Simulation summary

β-Si₃N₄(10-10) with 4.5 × 10¹⁴ NH₂/cm² and 4.5 × 10¹⁴ NH/cm², etch step (*N)3SiF + HF(g) + H2O(g) → (*N)2SiF2 + *NH + H2O(g) (HF breaking the Si-N back bond, with H2O as the proton's relay), 1.32 nm² supercell by r2SCAN+rVV10 → highest occupied level of the slab (before the step, relative to vacuum) -5.01 eV, lowest unoccupied level of the slab (before the step, relative to vacuum) -0.74 eV, highest occupied level of the slab (after the step, with any gaseous product gone, relative to vacuum) -4.94 eV, lowest unoccupied level of the slab (after the step, with any gaseous product gone, relative to vacuum) -0.75 eV
acetic acid adsorbed on AlN(0001), with OH on three in four of the top Al atoms and H2O on the rest, molecularly adsorbed at 1.00 per nm² by ωB97M-V//r2SCAN+rVV10 (remark: not checked against measurements; the slab has an unscreened polarization field; the surface is metastable, as it has a lower form; at best metastable, as a reacted form is lower in r2SCAN+rVV10) → adsorption energy (negative if bound) -0.80 eV
Pd on Zr's site in amorphous Ru50Zr50, mean over sites by DFT-r2SCAN (remark: a learned potential made the glass) → Bader charge of Pd -0.75 e, Bader volume of Pd 19.2 Å³, magnetic moment of Pd 0 μB, distance from Pd to its nearest atom 2.73 Å
hydroxylated monoclinic HfO2(001), with 7.6 bridging OH per nm², band of the O-H stretch of OH bonded to two Hf (one mode per cell) at the reacting site after the step O-H* + MoO2Cl2 → O-MoO2Cl* + HCl, 1.1 nm² cell by r2SCAN+rVV10 (remark: the product may have lower forms) → mean length of the stretching bonds 0.960 Å, Cartesian force constant between the bond's two atoms (along the bond) 50.6 eV/Å²
adsorbed Ru cluster of 2 atoms on fluorinated alpha-Al₂O₃ (0001) having 15.3 F/nm² in bridging positions, prior to any reaction with the substrate by rev-vdW-DF2 (remark: the same calculation in r2SCAN+rVV10 missed its lab check) → energy of the heaped or upright form less the flat-lying form -0.01 eV
amorphous Al2O3 on amorphous In3GaZn2O8, O atom (bonded to 3 Al at 1.73 to 2.04 Å; 5.0 Å from the defect's centre; 4.3 Å into the amorphous Al2O3 from the interface) at an O vacancy (charge 0; 0.4 Å into the amorphous Al2O3 from the interface) in a stack by HSE06 ΔSCF (remark: atoms' shifts narrowly missed their lab check; one small model of the interface) → core-level O 1s binding-energy shift (relative to the same atom without the defect) 0.11 eV
α-cristobalite SiO2(101) with 4.9 single silanols per nm², reaction O-SiCl3* + H2O + pyridine → O-SiCl2(OH)* + pyridine·HCl (co-reactant's ligand exchange; following O-H* + SiCl4 → O-SiCl3* + HCl; the grafted Si is bonded to one O of the surface), 1.63 nm² cell by r2SCAN+rVV10 → zero-point correction to the co-adsorption energy of both molecules before reaction 0.16 eV, zero-point correction to the reaction energy (from the separated reactants to the separated products) 0.00 eV
amorphous gallium-zinc oxide (2:1 Ga:Zn), O atom (bonded to 3 Ga at 1.80 to 2.07 Å), undefected host, quenched structure no. 5 by DFT-r2SCAN (remark: such values missed their lab check; a learned potential made the glass; the sign means little, as η is near 1) → quadrupole coupling C_Q of ¹⁷O 5.83 MHz, field-gradient asymmetry η 0.91
H₂O on the (321) surface of molybdenum precovered with 3.6 N(CH₃)₂ species per nm², 1.11 nm² surface supercell by optB88-vdW//rev-vdW-DF2 (remark: the same calculation in rev-vdW-DF2 missed its lab check on clean surfaces) → adsorption energy (negative if bound) -0.54 eV, change in adsorption energy from the clean surface (positive if weaker) 0.31 eV
HCO on the (0001) surface of ruthenium precovered with 5.9 CH₃ species per nm², 1.02 nm² surface supercell by rev-vdW-DF2 (remark: an adsorbed state may be short-lived) → net Bader charge on the adsorbate -0.49 e, work function change on adsorption 0.33 eV, highest harmonic wavenumber of the adsorbate 2782 cm-1
BPSG oxide with atomic ratios B/Si = 3/14 and P/Si = 2/14 (simulation cell Si₂₈B₆P₄O₇₅), reaction P-O + HCl → P-Cl + H-O of one molecule with one P-O bond, single site picked for low TS energy, d(P–O) = 1.56 Å, attacked P coordination 4 O, leaving O coordination 1 P + 1 Si, ∠P–O–Si = 134° by rev-vdW-DF2 on r2SCAN+rVV10 geometries (remark: the same calculation in r2SCAN+rVV10 missed its lab check on reaction energies; the glass is a bond-switching model) → reaction energy (from the free gas and the empty glass, negative if favourable) 0.71 eV
polar orthorhombic (Pca21) HfO2 with Sc on 3.12% of the cation sites and H on 1.56% of the anion sites, stress-free, one quasi-random Hf31ScO63H cell, uniform polarization reversal through the tetragonal structure by DFT-PBEsol (remark: the same calculation in r2SCAN+rVV10 missed its lab check; real films switch at far lower fields) → intrinsic coercive field from the path's steepest slope (forward) 17.8 MV/cm, intrinsic coercive field from the path's steepest slope (backward) 17.2 MV/cm
adsorbate-free Rh (111) facet, surface Rh atom (bonded to H and 9 Rh; level with the adsorbate-free surface's top heavy atom; one of 3 alike) beside the adsorbed product of the step H2O → OH* + H* (H2O dissociates at a bond to H), adsorbed at an areal density of 1.01/nm² by PBEsol ΔSCF on r2SCAN+rVV10 geometries (remark: the product may have lower forms) → core-level Rh 3d5/2 binding energy (from the Fermi level, calibrated to one measured line) 306.80 eV, core-level Rh 3d5/2 binding-energy shift (relative to the substrate's own line) -0.41 eV
ordered Ga₀.₅Al₀.₅Sb in P-4m2, Ga-site Cd (CdGa), ordered alloy, elemental reference states for all atomic chemical potentials by r2SCAN+rVV10 with HSE06 band edges (remark: not checked against measurements) → formation energy with Fermi level in mid gap 0.53 eV, most stable charge with Fermi level in mid gap -1 e
isolated Pt adatom on Mg(0001) at an A step (square microfacet) by r2SCAN+rVV10 (remark: this method missed its lab check on barriers; the adatom is metastable, as it's lower once it enters or rearranges the surface; it may sink or react before it hops) → hopping barrier on the upper terrace 0.258 eV, hopping barrier along the step's foot 0.910 eV
a free-standing (001) film of 6 cation layers cut from polar orthorhombic (Pca21) Hf0.5Zr0.5O2, polar axis c, Hf and Zr in alternate planes, 1×2 cell, with 1 × (F⁻ added on the positive face and O replaced by F on the negative face) per 53 Å² cell by r2SCAN on r2SCAN+rVV10 geometries (remark: not checked against measurements; includes the effect of the field from its faces' net charge; rough, as the bare film leaves this phase) → energy change from the bare film (per pair of charges put on the faces, taking up HF and giving off H2O, negative if favorable) -0.347 eV
uncoated hexagonal La₂O₃ (0001), ordered monolayer of the phosphonic acid C10H6F17O3P (R-PO(OH)2 → RPO3H* + H*, R = 1H,1H,2H,2H-perfluorodecyl, H* on a surface anion) by r2SCAN+rVV10 on rev-vdW-DF2 geometries (remark: not checked against measurements; a small difference, which magnifies errors; at one density or more, protons moved, so the layer isn't quite the equation's product; at one density or more, includes a rearrangement of the surface) → reaction energy per added molecule (on going from 2.49 to 2.99 per nm², negative if favourable) -5.2 eV, reaction energy per added molecule (on going from 2.99 to 3.74 per nm², negative if favourable) -4.0 eV
the aqueous oxidation of the Si-Si bond of Si(OH)-Si at a corner of a ten-atom cage cut from silicon and capped with H, as on a (111) face (a cluster model of silicon) by H2O2 with F⁻, 3 further explicit waters, etchant at 1 mol/L, its parts already together, multistep oxidation by LC-ωPBE-D3(BJ)/SMD//B3LYP-D4 (remark: this method missed its lab check; in ωB97M-V/SMD it lies below a neighboring minimum, so is no barrier from that side) → Gibbs energy of the first transition state relative to the separated reactants (Si-O forms and H transfer, 25 °C) 63.4 kJ/mol
W in Im-3m, randomly distributed substitutional Zr on W sites, defect-to-lattice-site ratio 12.0:100 by LDA on PBEsol geometries → density of states at the Fermi level 0.42 states/(eV atom)
β-Ga₂O₃ in C2/m, Ga-site Au (AuGa), Ga site with O coordination number 6 and average bond distance 2.00 Å, supercell moment 1 μB for charge -1, 0 μB for charge -2 by HISS (remark: it has rearranged away from the named sites; one vibration describes it poorly; such values missed their lab check) → Huang Rhys factor (charge -1, from the geometry of charge -2) 120, effective phonon energy (charge -1, along the -1/-2 configuration coordinate) 13 meV, Huang Rhys factor (charge -2, from the geometry of charge -1) 140, effective phonon energy (charge -2, along the -1/-2 configuration coordinate) 13 meV
wurtzite Al₀.₆₇Sc₀.₃₃N (0001) film on a Mo(110) bottom contact and under an Al(111) top contact, electrodes shorted, 8 cation planes thick, ordered alloy with zigzag chains of the rarer cation, bcc Mo and fcc Al strained to fit the film, abrupt single-domain model, at the top electrode by PBEsol with a finer k-mesh on r2SCAN+rVV10 geometries (remark: the same calculation in r2SCAN+rVV10 missed its lab check; an electrode reconstructed; includes any change in the interface's bonding) → change in the electron barrier on polarization switching (pointing away from the electrode minus toward it) -0.06 eV
MgO in Fm-3m, Sc on Mg's site, charge +1, atom: Mg with 6 O at 2.07 to 2.14 Å, 3.0 Å from the defect by HSE06 ΔSCF on r2SCAN geometries (remark: such values missed their lab check, which had only other elements; the frozen core may make Mg's shifts 10 to 20% too large) → core-level Mg 2p binding-energy shift (relative to the perfect crystal) 0.45 eV
wurtzite GaN with Mg on 8.33% of the cation sites and Si on 8.33% of the cation sites, (0001) film at 0% biaxial strain, one quasi-random Ga40Mg4Si4N48 cell, lowest unconstrained path found for polarization reversal in 48 formula units by DFT-r2SCAN (remark: not checked against measurements) → switching barrier 101.8 meV per formula unit
Si(100)-(2×1) slab with one OH at the same end of every dimer in a row and one H at the opposite end, intact adsorbed SnCl4, adsorbed at an areal density of 0.85/nm² by r2SCAN on r2SCAN+rVV10 geometries (remark: the surface is metastable, as it has a lower form; at best metastable, as a reacted form is lower) → shift of the vacuum level by the adsorbate (relative to the adsorbate-free surface) 0.85 eV